DFT results

## Hf₂TaC₂N (No. 156), (112̄0) slab, d_slab = 6.4 Å
DFT-HSE06 results
electronic DOS in a window of about ±0.2 eV centered on the Fermi energy: 0.330 states/eV per atom

## NbTi₂C₃ (No. 164), (101̄0) slab, d_slab = 8.0 Å
rev-vdW-DF2 results
electronic DOS in a window of about ±0.2 eV centered on the Fermi energy: 0.317 states/eV per atom

## MgRhZn (No. 139)
r²SCAN-L results
electronic DOS in a window of about ±0.2 eV centered on the Fermi energy: 0.438 states/eV per atom

## Sc₅AuCu₄ (No. 123), (101) slab, d_slab = 12.7 Å
DFT-HSE06 results
electronic DOS in a window of about ±0.2 eV centered on the Fermi energy: 0.511 states/eV per atom